Computed values

baddeleyite-type hafnium(IV) oxide, Ca on the Hf site (Ca_Hf), overall spin moment 1 μB when the defect charge is -1, 0 μB when it is -2 / HSE06 (remark: one charge is never the lowest (negative U); such energies were too low in their lab check) / vertical emission energy for radiative electron capture at charge state -1: 3.49 eV